Computed values

Task: estimate the r2SCAN+rVV10 result for the gadolinium silver chloride GdAg3Cl6 [#5].
Answer: hole effective mass along [10−1] 0.60 m0 and hole effective mass along [101] 12 m0

Q: What does r2SCAN+rVV10 give for the rubidium neptunium sulfide RbNpS2 [#194]?
A: The hole effective mass m_h* in the (001) plane is 0.74 m0 and the hole eff. mass (c direction) is 9.0 m0.

Q: What does r2SCAN give for Yb3B5O12 [#53]?
A: The b-axis hole mass m_h,b is 7.6 m0.

Task: estimate the r2SCAN+U+rVV10 result for Ni2(SeO3)(SeO4) [#8].
Answer: b-axis hole mass m_h,b 5.6 m0, hole effective mass m_h* at 15° from the (001) normal 6.1 m0 and hole effective mass at 15° from the a axis 7.8 m0